Calculated properties

W₃MoGeSi₇ in Pmm2, neutral Si vacancy (V_Si) (site 4 of 5), 24 atoms per supercell by r2SCAN => density of states within about 0.4 eV of the Fermi level 0.327 states/eV per atom
Co₃Ru in Pm3̄m by PBE => density of states within about 0.4 eV of the Fermi level 1.620 states/eV per atom, spin polarisation near the Fermi level -3.97 %, shear modulus (Hill average) 119.4 GPa, Young's modulus (Hill average) 301.1 GPa, highest zone-centre vibration of the computed cell 223.5 cm⁻¹, largest spin moment on one atom 1.033 μB
HfNiSi₂ in Pmn2₁, Ni-site Pd (Pd_Ni), doped with 12.5% palladium by PBEsol => density of states within about 0.4 eV of the Fermi level 0.311 states/eV per atom
Hf3Zr3C2N2 in P1, neutral Zr vacancy (next to 3 C), 30-atom cell by LDA => density of states within about 0.4 eV of the Fermi level 0.463 states/eV per atom